First-principles data

In3BAs2Sb2 (Cm), (010) surface, 6.3 Å film by HSE -> ionization energy 5.14 eV
Al3PAs2(100) slab (C2), 17.8 Å thick by GGA-PBEsol -> ionization energy 5.44 eV
Mg2ZnS2Se(100) slab (Cmc2_1), 17.9 Å thick by HSE -> ionization energy 6.60 eV
zirconium nickel sulfide Zr2NiS4 (Cm), (010) surface plane, 9.1 Å thick by GGA-PBEsol -> ionization energy 4.71 eV
YSbS3(010) slab (P2_1/m), 6.1 Å thick by HSE -> ionization energy 5.99 eV
rubidium lithium oxide RbLiO (Pnma), (010) surface plane, 8.7 Å thick by HSE -> ionization energy 3.38 eV
BaCdOPo(11-20) slab (P6_3mc), 8.9 Å thick by GGA-PBEsol -> ionization energy 4.55 eV
HfSn2S3Se3, neutral Sn-on-S antisite (next to 3 Sn) in a sheet, 27-atom cell by HSE (remark: doubtful) -> ionization energy 5.86 eV
ordered Ga0.5Al0.5P0.5As0.5(11-20) slab (P3m1), 3.9 Å thick by r²SCAN -> ionization energy 5.94 eV
InGaSe2 (Pmm2), sheet, 2 layers by DFT-LDA -> ionization energy 5.66 eV
magnesium lead tin selenide MgPbSnSe3 (P3m1), (11-20) surface plane, 4.1 Å thick by HSE -> ionization energy 5.50 eV
SrPSe3 (P21/c), (110) surface, 9.2 Å film by HSE -> ionization energy 4.93 eV
YbBr2 (Pnnm), (010) surface, 10.1 Å film by r²SCAN (remark: 4f levels left out) -> ionization energy 7.70 eV
ordered Mg0.4Zn0.6Te(100) slab (I-4m2), 8.8 Å thick by GGA-PBEsol -> ionization energy 5.44 eV
cubic mercury difluoride(110) slab, 15.7 Å thick by GGA-PBEsol -> ionization energy 7.37 eV
WSi2C3 (I-4m2), (100) surface, 6.2 Å film by HSE -> ionization energy 5.36 eV
gold cobalt fluoride AuCoF6, neutral vacant fluorine site (Va(F)) (site 2 of 3) in a sheet, 32 atoms per supercell by HSE (remark: doubtful) -> ionization energy 8.21 eV
silver sulfide Ag2S3 (Fdd2), (100) surface plane, 12.0 Å thick by r²SCAN -> ionization energy 5.63 eV
AgSbSe(010) slab (Pnma), 6.4 Å thick by r²SCAN -> ionization energy 5.11 eV
magnesium mercury sulfide Mg2HgS3 (Fdd2), (010) surface plane, 6.1 Å thick by optB88-vdW -> ionization energy 6.28 eV
theta-Al2O3 (C2/m), (100) surface, 11.5 Å film by DFT-LDA -> ionization energy 7.15 eV
ordered Cd0.2Hg0.6Zn0.2Te(100) slab (Imm2), 6.8 Å thick by vdW-DF-cx -> ionization energy 5.03 eV
CdSnO3 (cadmium metastannate) (R3c), (11-20) surface plane, 11.1 Å thick by HISS+SOC -> ionization energy 8.09 eV
SrS2 (strontium disulfide) (C2/c), (010) surface plane, 4.5 Å thick by GGA-PBEsol -> ionization energy 5.03 eV
mercury lead bromide HgPb2Br4 (C2/m), (001) surface plane, 7.2 Å thick by GGA-PBEsol -> ionization energy 6.17 eV
Rb2AgCl7 (C2/m), (010) surface, 13.7 Å film by r2SCAN+D3(BJ)-ATM -> ionization energy 7.20 eV
IrPS3Se (C2/m), two-dimensional structure, 2L by HSE06+D3 -> ionization energy 6.40 eV
magnesium gold gallium selenide Mg2AuGaSe4 (I-42m), (100) surface plane, 8.9 Å thick by HSE -> ionization energy 6.51 eV
HfS2 (hafnium(IV) sulfide), titanium substitutional on hafnium (Ti(Hf)) in a sheet, Ti doping level: 11.1% by r²SCAN -> ionization energy 6.67 eV
BeCd4SSe4(11-20) slab (R3m), 6.2 Å thick by r²SCAN -> ionization energy 5.98 eV
double perovskite LiLa2SbO6(010) slab, 8.6 Å thick by vdW-DF-cx -> ionization energy 5.47 eV
BaLaFeO4 (I4mm), (100) surface, 5.6 Å film by HSE -> ionization energy 4.12 eV